In the lab, InSbSe3 (α, orthorhombic) shows a density of 6.16 g/cm³. Calculations on InSbSe3 (P321) with r²SCAN+rVV10 yield a ρ of 5.74 g/cm^3, an energy relative to competing phases of 29 meV per atom and a cohesive energy of the solid of 3.17 eV atom⁻¹.

Calculations on Ca₂DyTaO₆ (Pc, #7) with r2SCAN (remark: without LO-TO splitting) yield an ω_max(Γ) of 760 cm-1.

Calculations on GdMgBO4 (Pnma) with r2SCAN yield an E_form of -3.16 eV atom⁻¹.

Calculations on CoScTe (F4̄3m, #216) (elements: metals) with r2SCAN yield an E_form of the lowest-energy stoichiometric antisite pair of 5.84 eV.

With r2SCAN, we obtain for Mg₂Hf₄N (P3̄m1, #164) a net magnetization of 0.00 μB/atom.

Calculations on Zr5Si3O (P63/mcm) (face: (0 0 1)) with r2SCAN yield a {0001} Wulff area fraction of 3 %.

With r²SCAN+D4, we obtain for the BiCu₂SbS₄(011̄4) surface (P3m1, #156) a γ_surf of 0.43 J m-2.

Calculations on FeAsO₃ (Pnma, #62) with r²SCAN+U yield a maximum magnetic moment on an individual atom of 3.97 Bohr magnetons, a magnetization of 0.00 T and a ferromagnetic stabilization energy relative to the lowest competing magnetic order of -106 meV per magnetic atom.

Calculations on the AgCu₂PSe₄(001) surface (I4̄2m, #121) with r2SCAN yield a γ_surf of 0.30 J m-2.

With r2SCAN, we obtain for the (100) surface of Ag15CuGa8B8O32 (C2) a γ_surf of 1.36 J m-2.

Calculations on RbTa₂W₂N₅ (P6̄m2, #187) with r2SCAN yield a volume per atom of 11.5 Å³/atom.

With r2SCAN, we obtain for the (112) surface of Ba3SiO5 (I4/mcm) (another cut) (remark: may be polar) a γ_surf of 1.38 J m-2.

Calculations on Ca2PbTiSi2O10 (P-1) with HSE06 yield a calculated bandgap energy of 3.93 eV.

With r²SCAN+rVV10, we obtain for Nb₄MoTe₄ (I4/m, #87) a calculated bandgap energy of 0.19 eV.

With r2SCAN, we obtain for the Pd₁₆B₃(010) surface (C2/c, #15) (remark: on (010), C nearest to Pd, O to B, at a higher saddle than the lowest, with the bond at 1.24 Å) a DFT-r2SCAN transition-state energy for bond cleavage in CO₂ of 0.72 eV.

Calculations on TaPt₄ (I4/m, #87) with r2SCAN yield a calculated bandgap energy of 0.00 eV.